Calculated properties

r2SCAN+rVV10 run on C₁₂H₁₃ClN₂O₄ [P2₁] finished: closest H–O contact distance = 0.98 Å, closest H–N contact distance = 1.01 Å, closest C–H contact distance = 1.08 Å, closest C–O contact distance = 1.26 Å, closest C–N contact distance = 1.33 Å, C–C nearest-neighbor distance = 1.36 Å
HSE run on ordered LiSr₀.₅Ca₀.₅Cl₃ [R3] finished: calculated smallest direct gap = 6.99 eV, calculated band-gap energy (incl. SOC) = 6.97 eV
r²SCAN run on As₂Cd₂KPZn₂ [R3̄m] finished: mean Bader basin volume V_Bader of K = 21.5 Å^3, mean Bader basin volume V_Bader of Cd = 21.0 Å^3, mean Bader basin volume V_Bader of Zn = 17.9 Å^3, mean Bader basin volume V_Bader of As = 32.2 Å^3, mean Bader basin volume V_Bader of P = 26.2 Å^3
r2SCAN+rVV10 run on AgAl₅Po₈ [C2] finished: 4d orbital population per Ag atom (occupied states) = 9.9, normalized first moment of the occupied Ag 4d projected density of states about the VBM = -3.80 eV, 3p orbital population per Al atom (occupied states) = 1.8, normalized first moment of the occupied Al 3p projected density of states about the VBM = -4.43 eV, 6p orbital population per Po atom (occupied states) = 4.3, normalized first moment of the occupied Po 6p projected density of states about the VBM = -2.66 eV